First-principles data

Crystal; Space group; System; Functional; Remark; Result
MoS2 (molybdenum disulphide); -; two-dimensional structure, uniaxial strain εyy = -0.8%, y in-plane and ⊥ shortest lattice vector; PBEsol; -; "energy relative to the unstrained cell 0.857 meV/atom; uniaxial stress, positive in tension -1.096 N/m"
RuSe2; Pnnm; -1.6% uniaxial strain along [010]; PBEsol; -; lowest optical phonon at the zone centre (negative if imaginary) 125.7 cm⁻¹
monoclinic Ti2ZrPb3O9; Pm, #6; -; PBE; -; volume 14.4 Å³/atom
Ga2AlBSb4; Pm; -; MACE-MPA-0 (machine-learned potential); -; lowest optical phonon at the zone centre (negative if imaginary) 44.73 cm⁻¹
cubic Mn2MoTi; Fm-3m, #225; -; PET-OMat-S (machine-learned potential); -; "longitudinal speed of sound in a polycrystal 6.626 km/s; transverse speed of sound in a polycrystal 3.538 km/s; elastic Debye temperature 498.6 K"
rutile stannic oxide; -; ε_biax = -0.8% in the (001) plane; PBE; -; "hole mass (harmonic mean over directions) 1.442 m_e; energy relative to the unstrained cell 1.349 meV/atom; mean in-plane stress, positive in tension -2.169 GPa"
dhcp Pd; P63/mmc; -; GFN1-xTB (tight binding); -; energy relative to the fcc structure 6.09 meV/atom
SnSi3O8; P3; -1.5% biaxial strain in the (0001) plane; HSE06@PBE; -; calculated band gap 5.33 eV
Sr2HfTiO6; I4/m; +3% biaxial strain in the (110) plane; PBEsol; -; "lattice constant c 8.291 Å; density 6.266 g/cm³; mean distance to the nearest neighbour 2.120 Å; shortest distance from Sr to its first shell of neighbours 2.642 Å; longest distance from Sr to its first shell of neighbours 3.193 Å; strain normal to the (110) plane -1.547 %"
rhombohedral PtCo3Si4; R3, #146; strained +3.6% in shear between [0001] and [1-100]; PBE; -; calculated band gap 0.00 eV
In4As3Sb; Cm; -1% biaxial strain in the (001) plane; PBEsol; -; "longest distance from As to its first shell of neighbours 2.678 Å; strain normal to the (001) plane 0.896 %"
monoclinic HfSiN2O; Cc, #9; -; MACE-MPA-0 (machine-learned potential); -; formation energy -1.89 eV/atom
TiSe2 (titanium diselenide); -; two-dimensional structure; HSE06; doubtful: this k-mesh is coarse for a metal; work function 5.20 eV
cubic FeMn; Pm-3m, #221; -; LDA; -; "elastic constant C12 249.0 GPa; elastic constant C44 179.5 GPa; largest spin moment on one atom 1.565 μB; Poisson's ratio (Hill average) 0.323; longitudinal speed of sound in a polycrystal 7.043 km/s; transverse speed of sound in a polycrystal 3.598 km/s"
trigonal Ge2Y2Te5; P-3m1, #164; -; rVV10; without LO-TO splitting; highest zone-center phonon 181 cm-1
tetragonal Sn5PbBa4O15; P4/mmm, #123; ε_biax = +2% in the (001) plane, all other strains zero; PBE; doubtful: the gap is so narrow that the bands may be crossed or inverted; calculated smallest direct gap 0.626 eV